Calculated properties

compound & method & remark & VBO (Na2Te relative to KPrS2) [eV] & CBO (Na2Te relative to KPrS2) [eV] \\
\hline
antifluorite Na2Te(110)/rhombohedral KPrS2(10-14) heterointerface & r2SCAN+rVV10 with HSE06 band edges & 4f levels left out & 0.49 & 0.13 \\